First-principles data

PET-OMat, harmonic, on a structure that the potential relaxed and DFT didn't predicts that Ba₂MnF₇ (space group I4cm) has a frequency of the softest zone-centre optic mode with a machine-learning interatomic potential (negative when imaginary) of 51 1/cm, a maximum phonon frequency at Γ from a machine-learned interatomic potential (no NAC) of 586 1/cm, a lowest phonon frequency at cell-doubling wavevectors from a machine-learning potential (negative if imaginary) of -28 1/cm, a most negative phonon frequency (MLIP, 0 if no imaginary modes) of -28 1/cm and a highest phonon frequency from a machine-learned interatomic potential of 621 1/cm. DFT (r2SCAN) gives Ba₂CaY₂C₃ (space group P6₃/mmc) a ΔE_f of -0.05 eV/atom. r²SCAN+rVV10 predicts that Sn₂Sb₂O₅ (space group C222₁) has a volume of 16.0 Å^3/atom. DFT (r2SCAN) gives Li2Fe3N3 (space group P1) a volume of 10.0 Å^3/atom. r²SCAN+DMFT at 600 K with a fixed double counting predicts that Ni₁₁Ir (space group P6̄2m) (double counting: fixed, bands: r2scan, kelvin: 600) has a share of the density of states projected onto magnetic ions at the poorer gap edge in dynamical mean-field theory (0 if there is no gap or a wide band sets it) of 0.00 %. r²SCAN+rVV10 predicts that MnIrGe (space group Pnma) has a largest site-resolved magnetic moment of 3.92 μB, a μ_0M of 1.03 T, an absolute DOS spin polarization at E_F of 28 % and an energy by which FM order is favored over the best competing order of 8 meV per magnetic atom. r²SCAN+U gives La₅Ti₃O₁₂ (space group P2₁/c) a calculated E_g^dir of 1.48 eV. DFT (r2SCAN) predicts that TiMoSi₂ (space group Cm) has a volume of 14.2 Å^3/atom. r²SCAN+rVV10 gives Mo₂Mn₃Si (space group P6₃/mmc) a volume of 12.8 Å^3/atom. r²SCAN+U gives BaFe₆O₁₀ (space group F23) an energy gain ΔE of the lowest spin order identified, collinear or noncollinear, vs. the candidate's own order of 11.6 meV per magnetic atom, a non-collinear energy gain ΔE at fixed cell and atomic positions of 15.6 meV per magnetic atom, an angle between the nearest non-collinear spins of 132 deg, a noncollinear stabilization energy relative to the most stable collinear configuration of 11.6 meV per magnetic atom, an energy gain of noncoplanar order over the lowest coplanar or collinear state of 3.9 meV per magnetic atom and an energy of the FM state above the lowest magnetic order (collinear or noncollinear) of 275 meV per magnetic atom. DFT (r2SCAN) gives V₇Ni (space group Pm3̄) (remark: the magnetic order is undecided) a total magnetic moment per atom of 0.17 μB per atom. DFT (r2SCAN) predicts that Cu2ZrGeO6 (space group P-1) has a volumetric mass density of 6.11 g/cm3, an energy relative to competing phases of 86 meV/atom and a cohesive energy E_c of 5.34 eV/atom. DFT (r2SCAN) predicts that Ba3IrO5 (space group P4bm) has a total magnetic moment per atom of 0.11 μB per atom. r²SCAN+rVV10 predicts that IrSb₂O₅ (space group C2/c) has a volumetric mass density of 8.82 g/cm3, an energy relative to competing phases of 154 meV/atom, a cohesive energy E_c of 4.64 eV/atom and an electronic DOS g(E_F) of 0.12 per eV per atom. DFT (r2SCAN) gives Y₂Sc₃Ni₃ (space group Pccn) a ΔE_f of -0.30 eV/atom. DFT (r2SCAN) predicts that Pr₂Co₂In (space group I4₁/amd) has a volumetric mass density of 7.36 g/cm3, an energy relative to competing phases of 72 meV/atom and an electronic DOS g(E_F) of 0.73 per eV per atom.